p(2×2) asymmetric-dimer reconstruction of clean Si(100), C atom (in C6H18N3Sn; bonded to 3 H and N; one of 6 alike) of reacted Sn(NMe2)4 (split into C6H18N3Sn (on Si) and C2H6N (on Si)), adsorbed at a surface density of 0.85 × 10¹⁴ per cm² | PBEsol ΔSCF on r2SCAN+rVV10 geometries (remark: its lab check passed, but had no case like this; other products may be lower) | core-level C 1s binding energy (from the vacuum level of the adsorbate-free surface, calibrated to one measured line) 290.70 eV
gaseous HfCl4(AsH3), name: (arsine)tetrachlorohafnium | ωB97X-D3(BJ) | shortest Hf-Cl distance (center to ligand) 2.335 Å | longest Hf-Cl distance (center to ligand) 2.347 Å | Hf-As distance 2.869 Å | smallest As-Hf-Cl angle 80 degrees | largest As-Hf-Cl angle 180 degrees | smallest Cl-Hf-Cl angle 100 degrees
zero-bias MIM junction of FE Hf0.5Zr0.5O2(001) (Pca2_1) with Mo(110) on both sides, 6 cation planes thick, ordered alloy, bcc Mo strained to fit the film, abrupt single-domain model, polarization counted from cubic fluorite, at the interface that the polarization points away from | r2SCAN+rVV10 (remark: not checked against measurements) | areal density of contacts from the film's O to the electrode's Mo 18.9 per nm² | shortest length of contacts from the film's O to the electrode's Mo 2.07 Å | mean length of contacts from the film's O to the electrode's Mo 2.19 Å | areal density of contacts from the film's Hf to the electrode's Mo 12.6 per nm² | shortest length of contacts from the film's Hf to the electrode's Mo 2.93 Å | mean length of contacts from the film's Hf to the electrode's Mo 3.41 Å
gas-phase reaction Sc(EtCp)3 → Sc(EtCp)2 + EtCp | PBE0-D3(BJ) | shortest Sc-C distance to the leaving ligand in the reactant 2.494 Å | longest Sc-C distance to the leaving ligand in the reactant 2.660 Å | total Wiberg-Mayer bond order to the leaving ligand 0.97 | Bader charge on the leaving ligand in the reactant -0.61 e | electronic dissociation energy to unrelaxed fragments 397 kJ/mol
polar Pca2₁ phase of HfO2 with 3.12 cat.% Ca and compensating vacancies on 1.56% of O sites, biaxially strained (-2%) (001) film, single Hf31CaO63 SQS, coherent polarization reversal, O-crossing path through Pbcm (cation planes traversed) | r2SCAN+rVV10 | mean travel of the anions relative to the cations 0.684 Å | effective charge of an anion over its travel -1.97 e
decomposition SiClI3* → SiI3* + Cl* over Si-terminated PtSi(011), indexed with b < a < c | harmonic transition-state theory on RPBE//rev-vdW-DF2 (remark: a pose with a barely broken bond is lower; the path may rise further; it probably has a faster way to split; only an estimate, as no saddle converged) | log10 of the backward rate constant in s⁻¹ (300 °C, per site at unit coverages) -1.7
CH3-terminated amorphous SiO2 (4.1 Si-CH3 nm⁻²), C atom (in C5H8O2; bonded to H and 2 C, and to C of the surface) of reacted acetylacetone (enol) (turned into C6H11O2 (with CH3 from the slab, on Si)), adsorbed at a surface density of 0.69 × 10¹⁴ per cm² | HSE06 ΔSCF on r2SCAN+rVV10 geometries (remark: not checked against measurements; one small patch, and a learned potential made the glass; other products may be lower) | core-level C 1s binding-energy shift (relative to C bonded to H and 2 C in gaseous Hacac) -0.53 eV
a-In-Ga-O (In:Ga = 2:1) containing an H_i defect, mean over 11 sites with 3 In around the hydroxyl's O, Fermi level at the conduction band minimum, against ½H2 | HSE06 (remark: a learned potential made the glass; not checked against measurements) | formation energy (charge +1) -0.93 eV
the (32-53) twin boundary in WC-type WC | PBEsol (remark: not checked against measurements) | grain boundary energy 4.001 J/m²
gaseous GeH(SiH3), name: hydrido(silyl)germanium | ωB97M-V without VV10//ωB97X-D3(BJ) | dipole moment 0.54 D
bilayer of α-In2Se3-type In2S3 (fourfold side up) on α-In2Se3-type In2S3 (fourfold side down) sliding from AbBcA BaCcB to AbBcA CbAaC stacking, stacking listed bottom to top, anions in uppercase | r2SCAN+rVV10 (remark: this method missed its lab check; a layer's own planes slip at some shifts, so it may keep its form only by symmetry) | width of a shear domain wall (Frenkel-Kontorova model) 3.57 nm
non-crystalline In–Ga–Zn oxide with [In]:[Ga]:[Zn] = 1:1:2, O atom (bonded to 1 In, 1 Ga and 1 Zn at 1.82 to 2.25 Å), sample 5, generated by quenching, no defect introduced | r2SCAN with semicore states (remark: such values missed their lab check; a learned potential made the glass) | quadrupole coupling C_Q of ¹⁷O 5.57 MHz
Si-terminated CoSi2(111) slab with adsorbed cyclo[C(CHCH3)CHCHCHCH] | optB88-vdW//rev-vdW-DF2 (remark: the same calculation in rev-vdW-DF2 missed its lab check on binding energies) | harmonic free energy of adsorption at 10 Pa (200 °C) -0.16 eV | harmonic free energy of adsorption at 10 Pa (300 °C) 0.14 eV | harmonic free energy of adsorption at 10 Pa (400 °C) 0.43 eV
polar orthorhombic (Pca21) HfO2 with Cd on 6.25% of the cation sites and compensating vacancies on 3.12% of the O sites, stress-free, one quasi-random Hf30Cd2O62 cell, uniform polarization reversal through the tetragonal structure | PBEsol (remark: not checked against measurements; the tetragonal structure is distorted) | switching barrier 55.5 meV per formula unit | energy of the reversed state relative to the start, with the dopants left in place 28.4 meV per formula unit | spontaneous polarization (half the charge switched along c) 46.4 μC/cm²
hexagonal SiC [P63mc], recoiling Si atom, polytype 4H, site: one of the inequivalent positions, coordination: 4 C, cell: 192 atoms at 0 K, recoil direction: [0.71 0.07 -0.78 1], angle to bonded-neighbor direction: 22°, impact parameter: 0.7 Å to C lying 1.8 Å ahead, recoil energy: 67.5 eV, one run | r2SCAN molecular dynamics | time of the highest potential energy 66.6 fs | distance of the struck atom from its site (at the highest potential energy) 3.44 Å | closest C-C approach in the cell 1.08 Å | closest C-Si approach in the cell 1.18 Å | closest Si-Si approach in the cell 1.63 Å
La-doped wurtzite AlN with La on 16.7% of cation sites, (0001) film under -2% biaxial strain, one quasirandom Al40La8N48 supercell, lowest of the unconstrained polarization-reversal paths found, 48 f.u. reversed | r²SCAN (remark: not checked against measurements) | switching barrier 38.2 meV per formula unit
the reaction Ta(CO)3* → Ta(CO)2* + CO* on ε-TaN(10-11) | non-spin-polarized r2SCAN+rVV10//rev-vdW-DF2 in VASP (remark: the same calculation in rev-vdW-DF2 missed its lab check; these minima needn't be the lowest) | forward barrier from the local minimum just before the transition state 0.368 eV | reverse barrier from the local minimum just after the transition state 0.457 eV
a-InGaO (In:Ga = 1:1), In atom (bonded to 5 O; to 6 O without the defect; 3.77 Å from the defect) at an O vacancy (charge +2; the missing O was bonded to 1 In and 2 Ga; nearest metals In at 2.1 Å, Ga at 2.2 Å, Ga at 2.3 Å, Ga at 2.7 Å and Ga at 3.2 Å) | r²SCAN (remark: such values missed their lab check, which had only other elements; a learned potential made the glass; includes a lasting rearrangement of the glass) | quadrupole coupling C_Q of ¹¹⁵In -169 MHz | field-gradient asymmetry η 0.87
gaseous Hf(OMe)⁺, singlet, cation of: methoxohafnium | B2GP-PLYP-D3(BJ)//ωB97X-D3(BJ) | electronic energy of the triplet relative to the singlet 0.54 eV
W(CH2) adsorbed on W(110) | optB88-vdW//rev-vdW-DF2 (remark: the same calculation in rev-vdW-DF2 missed its lab check) | formation energy (against W(s), CH4(g) and H2(g)) 1.76 eV
rhombohedral ZnInGaO4 [R3m], Sn on the Ga site (Sn_Ga), ordered model, q = +1 | PBEsol (remark: its small supercell probably lowers the symmetry) | on-site force constant of Sn (softest direction) 27.8 eV/Å² | on-site force constant of Sn (intermediate direction) 27.9 eV/Å² | on-site force constant of Sn (stiffest direction) 28.9 eV/Å²
amorphous hydrogenated silicon carbonitride (a-SiCN:H) containing 21 at.% hydrogen (Si46N32C26H28 model), reaction Si-C + NH3 → Si-NH2 + H-C of one molecule with one Si-C bond, avg. over 3 typical bond sites | r2SCAN on r2SCAN+rVV10 geometries (remark: barely checked against measurements; the glass is a bond-switching model; this glass's gap and easiest reactions may be those of defects; probably about 0.2 eV too low, to judge by coupled cluster on molecules; many such bonds gave no path; at some sites a higher saddle may lie on the way) | transition-state energy (relative to the free gas and the empty glass) 2.23 eV
α-As2Te3 [C2/m], Mg on the As site (Mg_As), 4i Wyckoff site, 6 Te neighbours, mean distance 2.88 Å, chemical potentials set to the elemental phases | rev-vdW-DF2 with HSE06 band edges (remark: not checked against measurements) | formation energy with Fermi level in mid gap -1.42 eV | most stable charge with Fermi level in mid gap -1 e
the aqueous cleavage of the Si-O bond of SiF3-OAs(OH)2 (a cluster model of arsenic-doped oxide) by H3PO4, 3 further explicit waters, etchant at 1 mol/L, associative path | ωB97M-V/C-PCM//B3LYP-D4 (remark: this method missed its lab check; in ωB97M-V/SMD it lies below a neighboring minimum, so is no barrier from that side; a structure keeps a stray imaginary mode) | Gibbs energy of the third transition state relative to the separated reactants (H transfer, 25 °C) 30.3 kJ/mol